Calculated properties

We ran r2SCAN+D3(BJ)-ATM on the (010) face of orthorhombic AgScSrSeTe₂ (space group Cmcm) (14.1-Å-thick slab) and found that its ionisation energy is 3.22 eV.
We ran DFT-r2SCAN on YSc6InSiN7 (space group P-1) (middle pair) and found that its cell length a is 5.713 Å, its cell length b is 8.811 Å, its c-axis lattice parameter is 8.943 Å and its shortest Si–Si distance is 4.743 Å.